Computed values

r²SCAN+rVV10 run on hydrogen-terminated AlN(0001̄) surface, reaction Al(CH3)3(g) + H* → Al(CH3)2* + CH4(g) (exchange with a surface group; the molecule's C atom bonds to the surface group's H atom, and the rest of the molecule stays on the surface) at a surface N atom, H on three top atoms in four, 1.00 nm² cell finished: qB(reacting N, TS) = -2.33 e, qB(reacting H, TS) = 0.33 e, qB(reacting Al, TS) = 2.42 e, qB(reacting C, TS) = -0.51 e
scalar-relativistic CCSD(T) run on free pair of neutral cobalt and hafnium atoms, lowest electronic state found, head-on collision, by centre-of-mass energy (remark: not checked against measurements; lacks spin-orbit coupling, which matters here; less sure, as one determinant describes the pair poorly) finished: distance of closest approach at 1 eV = 1.603 Å, distance of closest approach at 30 eV = 1.248 Å, distance of closest approach at 100 eV = 1.036 Å
LAK on r²SCAN geometries run on amorphous In-Zn oxide (In:Zn = 2:1), H atom (of a hydroxyl; nearest O at 0.980 and 1.85 Å; its O has Zn at 2.06 Å (which has 4 O), In at 2.23 Å (6 O), In at 2.31 Å (6 O)) at interstitial H (charge +1; as a hydroxyl; nearest metals In at 2.6 Å, Zn at 2.6 Å, In at 2.7 Å, In at 3.1 Å and In at 3.2 Å) (remark: such values missed their lab check, which had only other elements; a learned potential made the glass; includes a lasting rearrangement of the glass) finished: ²H NMR quadrupolar coupling parameter C_Q = 0.248 MHz, ηQ = 0.01
HSE06 on r²SCAN+rVV10 geometries run on rutile TiO2 with 1 Sr for Ti and 1 O vacancy in 16 formula units, lowest arrangement found, stress-free, space group Cm (remark: not checked against measurements; the rutile cell is partly reconstructed; the rutile cell can't hold a distortion that may lower it) finished: computed electronic band gap = 3.6 eV
r²SCAN+rVV10 run on H2 adsorbed on bare CoSi2(111), ending in a Si-Co-Si trilayer, coverage 0.91 per nm², intact (remark: at best metastable, as a reacted form is lower in r2SCAN+rVV10) finished: E_def,surf = 0.00 eV, adsorbate distortion energy = 0.00 eV, interaction energy of the deformed adsorbate and surface = -0.04 eV, dispersion component of the adsorption energy from the nonlocal correlation functional = -0.03 eV, change in zero-point energy upon adsorption = 0.03 eV, maximum adsorbate vibrational wavenumber (harmonic approximation) = 4391 cm-1
a collision-limit estimate on r²SCAN-D4//PBE0-D3(BJ) run on gas-phase reaction Sr(OiPr)2 → Sr(OiPr) + OiPr (remark: not checked against measurements) finished: log10 of an upper bound on the high-pressure rate constant in s⁻¹ at 200 °C = -22.2, log10 of an upper bound on the high-pressure rate constant in s⁻¹ at 300 °C = -15.1, log10 of an upper bound on the high-pressure rate constant in s⁻¹ at 400 °C = -10.1
r²SCAN+rVV10 run on ferroelectric Pca2_1 Hf₀.₅Zr₀.₅O₂(001) film sandwiched between Ti-terminated TiN(111) electrodes under short-circuit conditions, 8 cation planes thick, ordered alloy, rock-salt TiN strained to fit the film, abrupt single-domain model, polarization counted from cubic fluorite, polarized from bottom to top, with one O vacancy between cation planes 1 and 2 from the bottom, on a site that is threefold in the bulk, one per 79 Å², neutral cell, planes counted from the interface that the polarization points away from (remark: not checked against measurements; the film became distorted at an interface) finished: mean Bader charge per cation in cation plane 7 = 2.54 e, mean Bader charge per cation in cation plane 8 = 1.96 e
LC-ωPBE-D3(BJ)/SMD//B3LYP-D4 run on the aqueous reaction S(O)2(OH)(OOH) + GeH2(SiH3)2 → H2SO4 + GeH2(SiH3)(OSiH3), undissociated molecules at 1 mol/L in pure water, no explicit solvent (remark: checked against only a few measurements) finished: Gibbs free energy of reaction at 25 °C = -437.4 kJ/mol
rev-vdW-DF2 run on H₂ on Ni-terminated δ-Ni₂Si(100), axes b < a < c (remark: this method missed its lab check on binding energies) finished: adsorption free energy in the harmonic approximation at 200 °C and 10 Pa = 0.40 eV, adsorption free energy in the harmonic approximation at 300 °C and 10 Pa = 0.59 eV, adsorption free energy in the harmonic approximation at 400 °C and 10 Pa = 0.79 eV
CCSD(T)//ωB97X-D3(BJ) run on gas-phase dissociative electron attachment e⁻ + Si(nPr)Cl → SiCl + nPr⁻ (remark: not checked against measurements) finished: thermodynamic threshold energy at 0 K = 3.00 eV
HSE06 on r²SCAN geometries run on amorphous In-Zn-O with In:Zn = 1:1, In atom (neighbours O at 2.11, 2.13, 2.18, 2.22, 2.25 and 2.33 Å; nearest metal Zn at 2.98 Å; 5.38 Å from the defect) at an O vacancy (charge +1; the missing O was bonded to 1 In and 2 Zn; nearest metals Zn at 1.7 Å, Zn at 1.9 Å, In at 2.4 Å, In at 3.4 Å and Zn at 3.6 Å) (remark: a learned potential made the glass; it may ionize in a larger cell; this form is never the stable one in HSE06) finished: site-projected s spin magnetisation (PAW sphere) = 0.003 electrons, atomic p spin population (PAW sphere) = 0.002 electrons, d-orbital spin population in the atom's PAW sphere = 0.001 electrons
B3LYP-D4/C-PCM run on intermediate in the aqueous cleavage of the Si-C bond of Si(OH)2F-CH2SiH3 (a cluster model of SiC or SiCO) by HF2⁻, 3 further explicit waters, etchant at 1 mol/L, associative path; at this point: adduct finished: Si-C bond distance (bond to the leaving group) = 1.870 Å
r²SCAN-D4/SMD//B3LYP-D4 with no outer waters run on aqueous conversion of [Ce(OH)(H2O)7]³⁺ (dodecahedral, singlet) to [Ce(OH)(H2O)6]³⁺ (pentagonal bipyramidal, singlet), balanced by liquid water (remark: not checked against measurements) finished: standard Gibbs energy change (ΔG°, 25 °C) = 17.5 kJ/mol
transition-state theory on rev-vdW-DF2//r²SCAN+rVV10 run on amorphous WO₃, OH coverage 4.1 nm⁻² (native WOx model), MoO2Cl2 adsorbed on a full inhibitor layer of ethanol (bound by EtOH + OH* → C2H5O* + H2O; 3.4 per nm²), less one molecule per cell,, 1.46 nm² cell, gas at 10 Pa (remark: not checked against measurements; one patch of a glass that a learned potential made; with estimated vibrations) finished: log10 θeq of the intact molecule at 400 °C, neglecting reactions = -9.8
HSE run on α-quartz SiO₂, Hᵢ migration, path: the lowest for long-range travel along one line, charge +1 (remark: not checked against measurements) finished: migration barrier = 0.43 eV, ΔVm (> 0 if the migration barrier rises under compression) = -2.2 Å^3, dE_m/dε for in-plane biaxial strain, (001) plane (ε > 0 in tension) = 11 meV/%, minimum strain derivative of the migration barrier over orientations, uniaxial stress along [100] (tensile strain positive) = -35 meV/%, (∂Em/∂ε)_max over orientations, uniaxial stress along [100], tension positive = 27 meV/%
RPBE//rev-vdW-DF2 run on reaction CpH* → (Cp)* + H* on Mo/N-terminated β-Mo2N(001) finished: forward barrier Ea,fwd, referenced to the adsorbed reactant = 1.26 eV, Ea,app (from the gas-phase reactant) = 0.08 eV
r²SCAN+rVV10 run on (112̄0)-plane 180° domain wall of wz-Al₀.₉₅₈B₀.₀₄₂N, the armchair inversion boundary, one random arrangement of 240 sites finished: mean bond length dav of Al away from the domain wall = 1.887 Å, mean bond length dav of B away from the domain wall = 1.667 Å, average length of the bonds formed by Al at the domain boundary = 1.881 Å, average length of the bonds formed by B at the domain boundary = 1.659 Å
PBEsol + a wind-force scattering model run on Mo (Im-3m), jump of one solute Si atom into a neighboring Mo vacancy, 2.73 Å jump with fractional vector 0.5, 0.5, 0.5 (remark: the same calculation in r2SCAN missed its lab check; its sign is often wrong in transition metals) finished: K (= Z*w·ρ, j ∥ jump direction, negative along the electron flow) = 68 μΩ cm
r²SCAN run on a-InGaZnO (In:Ga:Zn = 1:3:2), In atom (bonded to 6 O; 3.47 Å from the defect) at an O vacancy holding one H (charge +1; as H on metal; the missing O was bonded to 2 Ga and 1 Zn; nearest metals Ga at 1.7 Å, Zn at 1.9 Å, Ga at 2.1 Å, Ga at 2.9 Å and In at 3.5 Å) (remark: not checked against measurements; a learned potential made the glass; without the cell's charged background, about 0.2 eV higher per unit of positive charge; with the core hole its sign may differ) finished: initial-state In 1s core-level shift (CLS) from the mean In binding energy in the defect-free film = -0.78 eV, In 1s binding energy shift without final-state effects, relative to the same atom in the absence of the defect = -0.18 eV
ωB97X-D3(BJ) run on gaseous Sb(NMe2)3⁺, doublet, cation of: tris(dimethylamido)antimony finished: q_Hirshfeld(Sb) = 0.59 e, Hirshfeld charge of the most electron-rich dimethylamido ligand = 0.00 e, highest Hirshfeld charge on an NMe2 ligand = 0.40 e, Hirshfeld Nα − Nβ for the Sb atom = 0.02, lowest Hirshfeld group spin population among the N(CH3)2 ligands = 0.00, highest net Hirshfeld spin carried by any one N(CH3)2 ligand = 0.95
rev-vdW-DF2//r²SCAN+rVV10 run on a-Ta₂O₅ (4.7 OH/nm²), reaction O-H* + MoOF4 → O-MoOF3* + HF, 1.27 nm² cell (remark: r2SCAN+rVV10 missed its lab check on barriers; a lower path may exist; a proton moves first, over the path's highest saddle; includes a surface proton's move; one patch of a glass that a learned potential made; the slab has a lower form) finished: activation energy from the adsorbed state = 0.50 eV
PBEsol + Boltzmann transport with a constant mean free path run on Mg2Ir5BeB2 (P4/mbm), r2SCAN structure (remark: the same calculation in r2SCAN missed its lab check; may not be converged; so anisotropic that a polycrystal's value can lie far from the mean) finished: Hall carrier density at 295 K from the absolute value of the average Hall coefficient = 2.33 ×10²² cm⁻³, μ_Hall/ℓ (T = 295 K, MFP ℓ in nm) = 2.27 cm²/(V s)
a collision-limit estimate on ωB97M-V//PBE0-D3(BJ) run on gas-phase reaction GaCl2(OPh) → GaCl2 + OPh (remark: not checked against measurements) finished: log10 of an upper bound on the high-pressure rate constant in s⁻¹ at 200 °C = -12.1, log10 of an upper bound on the high-pressure rate constant in s⁻¹ at 300 °C = -6.6, log10 of an upper bound on the high-pressure rate constant in s⁻¹ at 400 °C = -2.7
r²SCAN+rVV10 run on rearranged fluorinated β-Ga₂O₃(010) surface (terminal and bridging F) at an adsorbed HF coverage of 5.8 nm⁻², 1.37 nm² cell (remark: a rebuilt layer, which a real surface needn't reach; from a provisional projection) finished: back-bond strength as mean ICOHP before modification, O–Ga bonds that stay intact at surface O bonding to 1 added H = -5.62 eV, bond-averaged ICOHP for intact back bonds from surface O with 1 added H to neighboring Ga, after modification = -5.49 eV